| compound | space group | case | method | remark | result |
|---|---|---|---|---|---|
| tetragonal BaIrGa6 | P4/mmm | neutral vacancy on the Ga sublattice (next to 5 Ga), 32-atom supercell, referenced to the pure elements | DFT-HSE06 | doubtful: it includes the strain energy of another functional's geometry | E_form 1.33 eV |
| MnIr5 | Cmmm | (010) surface, 22.7 Å film | DFT-r2SCAN | - | DOS near E_F (about ±0.2 eV) 0.925 states/eV per atom; spin polarization around the Fermi energy 26.13 %; highest spin moment of any atom 3.223 μ_B |
| monoclinic In2AlGa3Se6 | Cm | - | rev-vdW-DF2 | - | cell volume per atom 26.6 Å³ per atom |
| tetragonal CrNi4 (1 0 0) surface | I4/m | 8.3 Å thick layer | optB88-vdW | doubtful | electron work function 4.41 eV |
| Ru2Co3 | - | (100)-oriented slab, ~11 Å thick ({211} of the parent cubic lattice), outermost Ru replaced by Fe | HISS | - | theoretical bandgap 0.00 eV |
| tetragonal La2Cu2Ga | P4/mbm | - | DFT-PBEsol | without LO-TO splitting | maximum zone-center phonon frequency (no LO-TO splitting) 194 cm^-1 |
| monoclinic Co2Ag3Cu3 | C2/m | - | DFT-PBEsol | - | DOS near E_F (about ±0.4 eV) 0.708 states/eV per atom; spin polarization around the Fermi energy -58.31 %; highest spin moment of any atom 1.726 μ_B |
| monoclinic Cr4Fe | C2/m | - | DFT-PBEsol | - | cell volume per atom 11.0 Å³ per atom |
| α-RuP4 (0 1 0) surface | - | 11.6 Å thick layer | DFT-HSE06 | - | electron affinity (EA) 4.60 eV |
| melilite-type Sr2CuSi2O7 | - | K at the Sr position, 1 in every 8 substituted | DFT-HSE06 | doubtful | theoretical widest gap in the density of states around E_F 2.055 eV |
| hexagonal MnCoGe | P63/mmc | Mg at the Co position, 1 in every 12 substituted | DFT-r2SCAN | doubtful | substitution energy E_sub 1.08 eV |
| Ca2LaSbO6 | P21/c | (001) surface, 8.2 Å film | MACE-MPA-0 (machine-learned potential) | doubtful: the cells may differ in a second way, such as a distortion that only some of them made, so their differences needn't come from the stated change | E_surf 1.18 J m⁻² |
| orthorhombic ZrTi3W2Si4 | Amm2 | - | DFT-r2SCAN | doubtful: the k-mesh, or the interpolation on it, may be too coarse | Hill shear modulus 121.9 GPa; Hill Young's modulus E_H 300.5 GPa |
| NaCrSe2 | R3m | (11-20) surface, 5.6 Å film | r²SCAN+rVV10 | - | electron work function 4.46 eV |
| monoclinic Na4Ag2ICl5 | C2/m | - | DFT-PBEsol | - | crystallographic density D_x 3.719 g/cc; mean nearest-neighbor separation 2.733 Å; unit-cell parameter a 6.893 Å; b 12.04 Å; c-axis lattice parameter 6.882 Å; angle β between the conventional lattice vectors a and c 106.8 deg |
| triclinic LuSc5Se4S4 | P-1 | - | DFT-r2SCAN | - | cell volume per atom 21.8 Å³ per atom |